Computed values

DFT-PBEsol gives YGe15Si2 in P-3m1 a ρ of 5.11 g cm⁻³, an energy relative to competing phases of 51 meV per atom and an electronic DOS g(E$_{F}$) of 0.12 per eV per atom. DFT-HSE06 gives Ga$_{2}$CuLiO$_{4}$ in #7 (NSP calculation) a computed E$_{g}$^dir of 1.73 eV and a ρ of 5.00 g cm⁻³.